First-principles data

Q: What does DFT-r2SCAN give for a Si dangling bond (backed by three O) with P in place of the Si near the interface of SiO2 on Si0.5Ge0.5(001) strained to Si (depth in a-SiO2 = 3.2 Å, relative to interface 2) (remark: one site in one model; shallow levels aren't counted)?
A: The stable charge across the gap of Si0.5Ge0.5 is 0.00 e.

Task: estimate the r2SCAN ΔSCF on r2SCAN+rVV10 geometries result for a C atom (in a molecule with no bond to the surface; bonded to 2 H, C and Si) of intact adsorbed (3-aminopropyl)triethoxysilane on surface-hydroxylated (0001) α-Al2O3 (areal density of bridging OH = 15.3 nm⁻²) (surface coverage 0.73 nm⁻²) (remark: its lab check passed, but had no case like this).
Answer: core-level C 1s binding energy (from the vacuum level of the adsorbate-free surface, calibrated to one measured line) 288.99 eV

Q: What does HSE06 ΔSCF give for an O atom (bonded to 2 Si at 1.61 to 1.65 Å with an angle of 148°; 2.2 Å from the defect's centre; 1.1 Å into the amorphous SiO2 from the Si0.5Ge0.5/SiO2 interface at the channel's upper face) at an O vacancy (charge 0; 0.1 Å into the amorphous SiO2 from the Si0.5Ge0.5/SiO2 interface at the channel's upper face) in a stack of HfO2/SiO2 on Si0.5Ge0.5(001) strained to Si (remark: atoms' shifts narrowly missed their lab check; one small model of the interface; the alloy is an ordered stand-in)?
A: The core-level O 1s binding-energy shift (relative to the mean line inside the amorphous SiO2 on the channel's upper face without the defect) is -0.66 eV.

Q: What does DFT-r2SCAN give for diffusion of the interstitial C along the coincidence interface of C54 TiSi2(001) with Si-terminated 3C-SiC(111) (matched at 3:7 surface cells, rotated by 10.7°, SiC strained by 1.6% and 1%, with a the shortest axis and c the longest) (remark: this method missed its lab check; an idealized interface)?
A: The migration barrier (along [110]) is 1.98 eV, the migration barrier (in the plane, perpendicular to [110]) is 1.98 eV, the migration barrier in the easiest direction minus the bulk's is 1.00 eV and the migration barrier in the easiest direction minus the bulk's, plus the segregation energy is -0.89 eV.